DFT results

Crystal; Symmetry; System; Theory; Lowest ω_opt(Γ) (< 0 if imaginary) [cm^-1]
SrPd3Au2; P6/mmm; -; PET-OMat-S (machine-learned potential); 39.13
CH2ClI; Pna21; -; PET-MAD-S 1.6+D3(BJ) (machine-learned potential); 10.88
Os2BC; P-6m2; -; SevenNet-l3i5 (machine-learned potential); 34.48
COS; R3m; at 0.5 GPa; r2SCAN+D3(BJ); 117.2